At the r2SCAN level, HfRb3SbO6 [R-3c, rhombohedral] shows an enthalpy of formation of -2.23 eV atom⁻¹.
According to r2SCAN, Bi4Re16Ta14Ti4Li [P4/mmm, tetragonal] has a theoretical band gap of 0.00 eV.
At the r2SCAN level, IrRh5Se8 [P2, monoclinic] shows a bulk modulus B_0 of 135 GPa.
At the r2SCAN level, AlMn5B6 [P2_1/m, monoclinic] shows a magnetic moment of 0.78 μB per atom.
At the r2SCAN level, Hf15PbO32 [P1, triclinic] shows a magnetic moment of 0.00 μB per atom.
At the HSE06 level, alpha-quartz GeO2 [P3_121, trigonal] shows a theoretical band gap of 5.48 eV. As measured, GeO2 (P3121) has a band gap of 6.6 eV (hexagonal, quartz type).
At the r2SCAN level, RaTm2Se4 [Pnma] shows a ρ_calc of 7.21 g/cc and an energy relative to competing phases of -58 meV per atom.
At the RPBE level, the (0001) surface of NaTa3N4 [P-3m1] (slab: large) shows a DFT-RPBE adsorption energy E_ads of O of -1.57 eV.
At the r²SCAN+rVV10 level, Sn8Ga31TcSb16Te7I [Cm, monoclinic] (remark: the magnetic order is undecided) shows a maximum local magnetic moment of 0.67 Bohr magnetons, a spontaneous magnetization of 0.01 T and an energy change from FM to the most stable non-FM ordering of 0.0 meV per magnetic atom.
At the r2SCAN level, IrSrAs [P2_13, cubic] shows a magnetic moment of 0.00 μB per atom.
According to r2SCAN, ZnS [P4_2/mnm, tetragonal] has an enthalpy of formation of -0.93 eV atom⁻¹. As measured, ZnS (sphalerite, F-43m) has a formation enthalpy of -202.9 kJ/mol, or -1.051 eV/atom (298 K).
At the r2SCAN level, TiB4 [R-3m, rhombohedral] shows a theoretical band gap of 0.00 eV.
At the r2SCAN level, MoNb2B2 [P4/mbm, tetragonal] shows a modulus of rigidity (G) of 197 GPa and an E of 477 GPa.
According to r2SCAN, ZnIr2Ni5 (101) [P4/mmm, tetragonal] has a surface energy σ of 2.31 J/m².
According to the study of doping limits (r²SCAN+rVV10, against HSE06's band edges), Ca4TeS3 [P2_1/m, monoclinic] has an E_pin(p-type) − E_VBM of -0.64 eV, an n-type doping limit below the CBM of -1.21 eV and a larger of the doping-limit offsets E_C − E_lim(n) and E_lim(p) − E_V of -0.64 eV.
According to rev-vdW-DF2, L-SbOF has a ρ_calc of 4.97 g/cc.